DFT results

When a sheet of ordered W0.5Mo0.5S2 (Cm) (2 layers thick) is calculated with r2SCAN+D3(BJ), the average nearest-neighbor distance is 2.401 Å, the thickness d from the bottommost to the topmost atom is 9.308 Å and the average interlayer distance d is 6.191 Å.
We ran r²SCAN on the (0 0 1) ordered HfTa0.5Nb0.5Ge surface (Immm) (d_slab = 7.3 Å) and found that its average nearest-neighbor distance is 2.730 Å, its film thickness (nucleus to nucleus) is 4.669 Å and its min. internuclear distance is 2.724 Å.